wurtzite indium phosphide in #186, -2.4% (11-20) biaxial strain, out-of-plane dimension fixed; WC; strain-induced change in total energy: 15.39 meV atom⁻¹; mean in-plane stress (negative in compression): -4.226 GPa